{"compound": "antiperovskite Na3OCl", "system": "biaxial ε∥ = +1%, (111) plane", "method": "GW (G0W0@PBEsol)", "theoretical minimum direct band gap [eV]": 4.045}
{"compound": "InGaPSb", "space_group": "Pm", "system": "-0.75% uniaxial strain along [100]", "method": "PBEsol", "volume [Å3/atom]": 27}
{"compound": "Rh6PtNi", "space_group": "P-6m2, hexagonal", "method": "PBEsol", "DOS within ~0.2 eV of EF [states/eV per atom]": 1.706, "spin polarisation of the electronic states near the Fermi level [%]": -1.44, "largest on-site spin moment [μ_B]": 0.835}
{"compound": "SrPbTi2O6", "space_group": "P4mm, tetragonal", "method": "MACE-MPA-0 (machine-learned potential)", "formation energy per atom [eV per atom]": -2.9}